Simulation summary

C₁₈H₁₅NO₂ in P2₁, #4 by HSE06+D3 → computed direct band gap 4.415 eV, m_h* (harmonic average over directions) 3.855 m0
TeSeO4 in Ima2 by DD-r2SCANH → computed direct band gap 4.946 eV